compound & system & theory & remark & result \\
\hline
H interstitial in amorphous In-Mg-O (In:Mg = 5:1) & mean value over the sites & HSE06 hybrid DFT & a learned potential made the glass; not checked against measurements; the RPA puts such levels lower in energy; some of its traps are shallow in r2SCAN, and may ionise in a larger cell & (+1/-1) charge transition level below the CBM -1.04 eV; (+1/-1) charge transition level below the conduction band minimum, after any downhill hop in each charge state -1.04 eV \\
Cl_O defect in melt-quenched amorphous InGaZnO$_{4}$ (quench rate: 270 K/ps) & mean value over the sites & HSE06 (relaxed in HSE06) & a learned potential made the glass; not checked against measurements; some of its traps are shallow in r2SCAN, and may ionise in a larger cell & (+1/-1) charge transition level below the CBM -0.49 eV \\
an O vacancy in amorphous In-Ga-Zn oxide (In:Ga:Zn = 3:1:1) & 168-atom sample no. 4 & HISS & a learned potential made the glass; not checked against measurements & energy of the conduction band minimum relative to the (+2/0) transition level, between each charge state's most favourable site -0.10 eV \\
O interstitial in amorphous Ga-Zn-O (Ga:Zn = 1:2) & at a site where it rests at charge 0 as a peroxide ion, with O bonded to Ga at 1.97 Å, Zn at 2.29 Å, and O bonded to Zn at 2.05 Å, Ga at 2.11 Å, Zn at 2.21 Å & DD-PBE0 & a learned potential made the glass; not checked against measurements, and a related check on crystals missed; a single hole may be bound too weakly; one site in one model & (0/-1) charge transition level below the CBM 1.00 eV; (-1/-2) charge transition level below the CBM 2.29 eV; (0/-1) charge transition level above the VBM 3.01 eV; (-1/-2) charge transition level above the VBM 1.72 eV \\
interstitial H in amorphous In2O3 (in cells of 150 atoms) & mean across samples & HSE06 (relaxed in HSE06) & a learned potential made the glass; not checked against measurements; the RPA puts such levels lower in energy & E$_{c}$ − E(+1/-1) between the ground-state sites of the two charge states (q = -1: hydride only) -1.48 eV \\
Cl occupying the oxygen site in amorphous 1:3:2 In-Ga-Zn oxide & host O site with Ga/Zn/Zn/In neighbours originally at 1.79/1.94/2.10/2.41 Å & r2SCAN meta-GGA & a learned potential made the glass; not checked against measurements; one site in one model; one of its charges may have a lower form; the ion has left its site, so it's more like an interstitial near a neutral vacancy; includes a lasting rearrangement of the glass & (+1/-1) charge transition level below the CBM 0.03 eV \\
interstitial O in amorphous In-Ga oxide (In:Ga = 1:5) & at a site where it rests at charge 0 as a peroxide ion, with O bonded to Ga at 1.86 Å, Ga at 2.35 Å, and O bonded to Ga at 2.04 Å, Ga at 2.19 Å, In at 2.32 Å & HSE06 (relaxed in HSE06) & a learned potential made the glass; not checked against measurements, and a related check on crystals missed; one site in one model; includes a lasting rearrangement of the glass & (0/-1) charge transition level below the CBM 0.95 eV; (-1/-2) charge transition level below the CBM 1.86 eV; (0/-2) charge transition level above the VBM 1.92 eV; (0/-1) charge transition level above the VBM 2.38 eV; (-1/-2) charge transition level above the VBM 1.46 eV \\
F occupying the oxygen site in amorphous 10:1:1 In-Ga-Zn oxide & O site, originally CN = 4 with r(O–In) = 2.09, 2.15, 2.26, 2.42 Å & HISS & a learned potential made the glass; not checked against measurements; one site in one model; one of its charges may have a lower form; the ion has left its site, so it's more like an interstitial near a neutral vacancy & (+1/-1) charge transition level below the CBM -0.69 eV \\
ferroelectric lithium tantalate & H incorporated on the O sublattice & HSE06 hybrid DFT & the host's gap is unsure; this method missed its lab check & (+1/0) charge transition level below the CBM 0.43 eV \\
O_i defect in amorphous In-Ga-Zn oxide, cation ratio In:Ga:Zn = 2:3:1 & site hosting a peroxide anion at net defect charge 0, cation–O distances 2.09 Å (Ga), 2.26 and 2.42 Å (both In) for one atom, 2.18 and 2.28 Å (both In) for the other & HSE06 hybrid DFT & a learned potential made the glass; not checked against measurements, and a related check on crystals missed; the RPA puts such levels lower in energy; one site in one model; includes a lasting rearrangement of the glass & (0/-2) charge transition level below the CBM 1.22 eV \\
self-trapped holes (a peroxide at charge +2) in amorphous Ga-Zn oxide (Ga:Zn = 5:1) & averaged over VBM sites & HSE06 hybrid DFT & a learned potential made the glass; not checked against measurements, and a related check on crystals missed & (+2/0) charge transition level below the CBM 2.56 eV; (+2/0) charge transition level above the VBM 0.87 eV \\
O_i defect in amorphous In-Ga-Zn oxide, cation ratio In:Ga:Zn = 2:1:1 & site hosting a peroxo group at defect charge 0, one O bound to two In (2.25, 2.34 Å) and the other to three In (2.23, 2.29, 2.30 Å) & HSE06 hybrid DFT & a learned potential made the glass; not checked against measurements, and a related check on crystals missed; the RPA puts such levels lower in energy; one site in one model; includes a lasting rearrangement of the glass & (0/-2) charge transition level below the CBM 0.79 eV \\
amorphous indium zinc oxide (1:3 In:Zn) with one O replaced by F & O site, d(O–Zn) = 1.95, 1.99, 2.04 Å and d(O–In) = 2.08 Å in the defect-free cell & HSE06 hybrid DFT & a learned potential made the glass; not checked against measurements; one site in one model; one of its charges may have a lower form; may include the glass's own relaxation; the ion has left its site, so it's more like an interstitial near a neutral vacancy; includes a lasting rearrangement of the glass & (+1/-1) charge transition level below the CBM -0.98 eV \\
P on N's site beside a vacancy of N in free-standing monolayer h-BN & - & HSE06 hybrid DFT & the conduction band edge is a weakly bound state; such values missed their lab check & (+1/0) charge transition level below the CBM 3.94 eV; (0/-1) charge transition level below the CBM 1.71 eV \\
vacant O site in amorphous In–Ga–Zn oxide (In:Ga:Zn = 1:4:1) & simulation cell of 174 atoms, sample ID 6 & HSE06 (relaxed in HSE06) & a learned potential made the glass; not checked against measurements; the RPA puts such levels lower in energy & energy of the conduction band minimum relative to the (+2/0) transition level, between each charge state's most favourable site 0.24 eV \\
trigonal LN & Si interstitial & HSE06 hybrid DFT & a lower state may be missing; the guest may have taken a host atom's site; the host's gap is unsure; this method missed its lab check & (+4/+2) charge transition level below the CBM 1.00 eV \\
interstitial O in amorphous In-Ga-Zn oxide (In:Ga:Zn = 4:1:1) & at a site where it rests at charge 0 as a peroxide ion, with O bonded to In at 2.32 Å, In at 2.35 Å, Zn at 2.49 Å, and O bonded to In at 2.24 Å, In at 2.27 Å, In at 2.62 Å & HSE06 hybrid DFT & a learned potential made the glass; not checked against measurements, and a related check on crystals missed; a single hole may be bound too weakly; one site in one model; includes a lasting rearrangement of the glass & (-1/-2) charge transition level below the CBM 1.16 eV; (-1/-2) charge transition level above the VBM 1.13 eV \\
interstitial H in amorphous In-Sn-Zn oxide (In:Sn:Zn = 4:1:1) & 150-atom sample no. 3 & HSE06 hybrid DFT & a learned potential made the glass; not checked against measurements; the RPA puts such levels lower in energy & E$_{c}$ − E(+1/-1) between the ground-state sites of the two charge states (q = -1: hydride only) -1.42 eV; energy of the conduction band minimum relative to the (+1/-1) transition level, between each charge state's most favourable site -1.11 eV \\
amorphous gallium zinc oxide (1:1 Ga:Zn) with one O replaced by N & at an O position whose bonds measured 1.85 and 1.89 Å to Ga and 1.97 Å to Zn before the defect was introduced & HISS & a learned potential made the glass; not checked against measurements, and a related check on crystals missed; a single hole may be bound too weakly; one site in one model; includes a lasting rearrangement of the glass & (0/-1) charge transition level below the CBM 1.87 eV; (0/-1) charge transition level above the VBM 1.89 eV \\
interstitial H in amorphous In-Si-Zn oxide (In:Si:Zn = 3:1:2) & 145-atom sample no. 6 & HISS & a learned potential made the glass; not checked against measurements & E$_{c}$ − E(+1/-1) between the ground-state sites of the two charge states (q = -1: hydride only) -0.32 eV; energy of the conduction band minimum relative to the (+1/-1) transition level, between each charge state's most favourable site 0.04 eV \\
amorphous indium zinc oxide (1:2 In:Zn) with one O replaced by F & O site, d(O–Zn) = 1.92, 1.99, 2.08 Å and d(O–In) = 2.10 Å in the defect-free cell & r2SCAN meta-GGA & a learned potential made the glass; not checked against measurements; one site in one model; one of its charges may have a lower form; in a larger cell the conduction band may take its electrons & (+1/-1) charge transition level below the CBM -1.27 eV \\